DFT (r2SCAN) run on W replacing Zn, plus added H, near the interface of an amorphous HfO2 layer on amorphous InGaZn4O7, depth in a-InGaZn4O7 = 2.7 Å, relative to interface 1 (remark: one site in one model; includes a wider rearrangement of the stack; an unsure charge correction; its depth differs with its charge; not checked against measurements) finished: binding energy of H relative to interstitial H at 5.8 Å into the amorphous InGaZn4O7, positive for bound, E_F at the a-InGaZn4O7 VBM = -0.02 eV, E_B, positive when bound, relative to interstitial H 5.8 Å deep in amorphous InGaZn4O7, E_F at the centre of the amorphous InGaZn4O7 gap = -0.02 eV, binding energy relative to interstitial H 5.8 Å into amorphous InGaZn4O7, bound positive, Fermi level at the amorphous InGaZn4O7 conduction band edge = -0.02 eV